Calculations on the (11$\bar{1}$) facet of CuSn$_2$Sb$_3$ [Cc] with the study of adsorption in HSE06+D4 (starting from r2SCAN's structures) (remark: at this coverage) yield a hydrogen adsorption energy E$_{ads}$ at the HSE06-D4 level of 0.03 eV.
With the study of adsorption in HSE06+D4 (starting from r2SCAN's structures), we obtain for the (10$\bar{1}$4) facet of beta-MoB$_2$ a hydrogen adsorption energy E$_{ads}$ at the HSE06-D4 level of -1.07 eV, a sulfur adsorption energy E$_{ads}$ at the HSE06-D4 level of -2.34 eV and a hydrogen adsorption energy minus sulfur adsorption energy using HSE06 with the D4 dispersion correction of 1.27 eV.
Calculations on the (100) facet of Na$_2$GeS$_3$ [P2$_1$/c] with the study of adsorption in HSE06+D4 (starting from r2SCAN+rVV10's structures) yield a hydrogen adsorption energy E$_{ads}$ at the HSE06-D4 level of 1.00 eV.
Calculations on the (001) facet of CsZn4As3 [P4/mmm] with the study of adsorption in HSE06+D4 (starting from r2SCAN's structures) (remark: at this coverage) yield a hydrogen adsorption energy E$_{ads}$ at the HSE06-D4 level of 1.59 eV and a HSE06+D4 adsorption energy difference ΔE_H* − ΔE_CO* of 1.82 eV.
Calculations on the (100) facet of rutile GeO$_2$ with the study of adsorption in HSE06+D4 (starting from r2SCAN's structures) (remark: at this coverage) yield a hydrogen adsorption energy E$_{ads}$ at the HSE06-D4 level of 0.67 eV.
Calculations on the (151) facet of LaAg$_2$Bi$_2$ [Cmcm] with the study of adsorption in HSE06+D4 (starting from r2SCAN's structures) yield a hydrogen adsorption energy E$_{ads}$ at the HSE06-D4 level of -0.23 eV, a sulfur adsorption energy E$_{ads}$ at the HSE06-D4 level of -1.27 eV and a hydrogen adsorption energy minus sulfur adsorption energy using HSE06 with the D4 dispersion correction of 1.04 eV.
With the study of adsorption in HSE06+D4 (starting from r2SCAN's structures), we obtain for the (100) facet of MgCd$_2$O$_3$ [Cmc2$_1$] (remark: at this coverage) a hydrogen adsorption energy E$_{ads}$ at the HSE06-D4 level of -0.373 eV.